Simulation summary

Task: estimate the r2SCAN+rVV10 result for La$_{4}$AgTe$_{3}$ in P2/c, No. 13.
Answer: atomic volume 33.1 Å³ per atom

Q: What does r²SCAN give for Ag$_{2}$CuAsSe$_{4}$ in I$\bar{4}$, No. 82?
A: The atomic volume is 24.3 Å³ per atom.

Task: estimate the r²SCAN result for TmMg$_{3}$Au$_{2}$ in Pmc2$_{1}$, No. 26.
Answer: atomic volume 20.8 Å³ per atom

Q: What does r²SCAN give for PbBi6O12 in R-3?
A: The atomic volume is 15.5 Å³ per atom.